| compound | symmetry | case | functional | remark | result |
|---|---|---|---|---|---|
| Rb₃AuPb₄ | Pmmn | - | r²SCAN | - | incompressibility 14 GPa |
| AgBiCr₂O₈ | I4̄ | - | the Bethe-Salpeter equation for an X-ray absorption spectrum (on r2SCAN's bands) | at one of O's 2 sites | O K-edge XANES first-peak cross section (BSE) 2.24 Mb |
| RbErZnSe3 | Cmcm | - | Boltzmann equation in the hybrid HSE06 | - | proportion of lattice thermal conductivity due to interband phonon tunnelling at room temperature (Boltzmann transport, HSE06) 8.67 %; κ_lat anisotropy (most conductive over least conductive direction) at room temperature in HSE06 5.28; lowest principal lattice thermal conductivity κ_lat at room temperature with the HSE06 hybrid functional 0.35 W m-1 K-1; mode-averaged phonon linewidth normalized by frequency at room temperature with the HSE06 hybrid functional 3.2 %; average κL at room temperature (HSE06, BTE) 1.09 W m-1 K-1 |
| KIn4 | I4/mmm | wavelength: 633, thickness: 10 | r2SCAN+rVV10, from the optical spectrum | - | Drude plasma frequency 4.72 eV |
| Bi₁₀Te₃ | R3̄m | - | r2SCAN+rVV10 | - | G 19 GPa; Young's modulus 47 GPa |
| In₂HfS₃ | P2₁/m | - | HSEsol | - | computed band gap 0.1 eV |
| Zr₃Ta₂C₅ | R3̄m | - | r²SCAN | - | ρ(300 K) 23 uOhm cm |
| layered LiCoO2 | R-3m | - | r2SCAN+U | with a line 81% as strong at 505 cm⁻¹ | position of the strongest Raman peak above 50 cm⁻¹ 613 cm^-1 |
| C₃S₂ | Cmce | - | BSE on r2SCAN | - | carbon K-edge XANES linear dichroic signal 6.70 Mb; BSE core-exciton binding energy of the first C K-edge peak 2.9 eV |
| BaRhCd | Pnma | - | r²SCAN | - | ρ(300 K) for 8 nm × 8 nm wire from r2SCAN 62.9 uOhm cm |
| Cu₂GaBS₄ | I4̄2m | temperature: 300 | Boltzmann equation in r2SCAN | - | average κL (r2SCAN, 300 K) 8.26 W m-1 K-1; lattice thermal conductivity along the least conductive direction at room temperature (BTE, r2SCAN) 6.71 W m-1 K-1; ratio of maximum to minimum directional lattice thermal conductivity at room temperature from the Boltzmann transport equation with the r2SCAN functional 1.35; mean relative phonon linewidth at room temperature (BTE, r2SCAN) 1.75 %; coherence fraction κC/(κP + κC) at room temperature from r2SCAN BTE calculations 1.91 % |
| Sc₅AsSe₄ | Immm | (010)-oriented surface | r²SCAN | - | specific surface energy 0.5 J m⁻² |
| Sr3Sc4O9 | R3 | - | HSE | - | magnetization M 0.0 μB per atom |
| Ti3VMo | P21/m | - | r²SCAN | - | ρ_calc 5.96 g cm⁻³; decomposition energy ΔEd (compound minus competing phases) 8 meV atom⁻¹; cohesive energy Ec 4.92 eV/atom; N(EF) 0.97 per eV per atom |
| Y2O2Te | C2/c | - | HSE | - | computed lowest direct bandgap 2.76 eV; ρ_calc 5.80 g cm⁻³; decomposition energy ΔEd (compound minus competing phases) -105 meV atom⁻¹ |
| Bi₂O₂(C₄O₄) | P1̄ | without spin polarization | rev-vdW-DF2 | - | computed lowest direct bandgap 2.14 eV |